First-principles data

Q: What does HISS give for interstitial H near the interface of SiO2 on relaxed Si0.25Ge0.75(001) (1.2 Å into the amorphous SiO2 from interface 2, bonded to 1 Ge at charge +1, bonded to 1 Si at charge -1) (remark: one site in one model; shallow levels aren't counted; its rebonding leaves an atom further out short of a bond; its depth differs with its charge)?
A: The equilibrium trap charge state with the Fermi level at E_v of Si0.25Ge0.75 is 1 e and the thermodynamically stable charge state at E_F = E_CBM in Si0.25Ge0.75 is -1 e.